Simulation summary

W₂PtGa₅ (No. 123)
functional: DFT (PBEsol)
enthalpy of formation: 0.11 eV atom⁻¹

Sn₂Pb₃Se₄Te (No. 107)
functional: PET-MAD-S 1.6 (machine-learned potential)
enthalpy of formation: -0.52 eV atom⁻¹

HfZr₃O₈ (No. 115)
functional: vdW-DF-cx
remark: doubtful: it includes the strain energy of another functional's geometry
enthalpy of formation: -3.70 eV atom⁻¹

antiperovskite Ti₃InC
functional: DFT (PBEsol)
enthalpy of formation: -0.63 eV atom⁻¹